Q: What does optB88-vdW//rev-vdW-DF2 give for the surface reaction NH$_{3}$_ads → NH$_{2}$_ads + H_ads on Mo(110) with 1.8 × 10¹⁴ cm⁻² of preadsorbed CH$_{2}$CHCHCH$_{2}$ (slab cell with a surface area of 1.12 nm²) (remark: the same calculation in rev-vdW-DF2 missed its lab check on clean surfaces' barriers; the layer has a lower arrangement that the search missed; any barrier to entering the layer is left out)?
A: The transition-state energy relative to the gas-phase reactant is -0.19 eV.

Task: estimate the rev-vdW-DF2 result for the reaction CH3CH(CH3)OH* → CH3CH(CH3)O* + H* on Ir(111) precovered with 1.9 (Cp) per nm² (1.61 nm² cell) (remark: this method missed its lab check on clean surfaces' barriers; the layer has a lower arrangement that the search missed; any barrier to entering the layer is left out).
Answer: transition-state energy relative to the gas-phase reactant -0.09 eV

Q: What does RPBE//rev-vdW-DF2 give for the surface reaction CH$_{3}$CH(CH$_{3}$)OH_ads → CH$_{3}$C(CH$_{3}$)OH_ads + H_ads on Ru(0001) with 5.9 × 10¹⁴ cm⁻² of preadsorbed CH$_{3}$ (slab cell with a surface area of 1.02 nm²)?
A: The transition-state energy relative to the gas-phase reactant is 2.11 eV and the change in transition-state energy from the clean surface, with both energies relative to the gas is 0.97 eV.

Task: estimate the RPBE//rev-vdW-DF2 result for the loss of H from Rh(acac)(CO)$_{2}$* to give Rh(CH$_{3}$C(O)CHC(CH$_{2}$)O)(CO)$_{2}$* and H* on Rh(211) precovered by CH$_{3}$ at 5.6 per nm² (1.78 nm² cell, acac: acetylacetonate).
Answer: transition-state energy relative to the gas-phase reactant 1.81 eV